Task: estimate the DFT (r2SCAN) result for MnAlSi2 in No. 63.
Answer: V/N 15.2 Å³ per atom

Q: What does DFT (r2SCAN) give for Ta2Mn3Co in No. 166?
A: The V/N is 13.7 Å³ per atom.

Task: estimate the r2SCAN+rVV10 result for In2SbAs in P-4m2.
Answer: V/N 31.3 Å³ per atom

Q: What does r2SCAN+rVV10 give for Y2Co2Se5 in No. 44?
A: The V/N is 24.2 Å³ per atom.

Task: estimate the r2SCAN+rVV10 result for BeMoO4 in No. 147 (spin-paired calculation).
Answer: V/N 16.4 Å³ per atom

Q: What does r2SCAN+rVV10 give for NiCu4P2 in No. 123?
A: The V/N is 12.2 Å³ per atom.

Task: estimate the r2SCAN+U result for CeVF6 in No. 12.
Answer: V/N 18.1 Å³ per atom

Task: estimate the DFT (r2SCAN) result for PbBi2MgO8 in P-1.
Answer: V/N 13.2 Å³ per atom

Q: What does r2SCAN+rVV10 give for Bi4Ir3O12 in P21/c (no spin)?
A: The V/N is 13.5 Å³ per atom.

Task: estimate the DFT (r2SCAN) result for Cu5Si3 in P21/m.
Answer: V/N 13.2 Å³ per atom

Q: What does DFT (r2SCAN) give for SrMg3In in No. 225?
A: The V/N is 26.8 Å³ per atom.

Q: What does DFT (r2SCAN) give for NiPt2 in Immm?
A: The V/N is 14.0 Å³ per atom.

Q: What does DFT (r2SCAN) give for ordered Na0.5Li0.5O in No. 67?
A: The V/N is 10.6 Å³ per atom.

Task: estimate the DFT (r2SCAN) result for In5Si2 in P-3m1.
Answer: V/N 26.6 Å³ per atom

Task: estimate the r2SCAN+rVV10 result for MoP2 in No. 194 (spin-paired calculation).
Answer: V/N 16.3 Å³ per atom

Task: estimate the r2SCAN+U result for KFe2Ge4O11(OH) in C2/m.
Answer: V/N 10.9 Å³ per atom